Within LAK on r2SCAN geometries, an O atom (bonded to 1 In and 2 Ga; 2.83 Å from the defect) at an O vacancy (charge +2; the missing O was bonded to 2 In and 1 Ga; nearest metals In at 2.1 Å, In at 2.5 Å, Ga at 2.6 Å, Ga at 3.2 Å and Zn at 3.6 Å) in amorphous InGaZnO4 of low density (5.53 g/cm³) (remark: such values missed their lab check; a learned potential made the glass; includes a lasting rearrangement of the glass) is found to have a ¹⁷O quadrupole coupling constant (C_Q) of 5.03 MHz.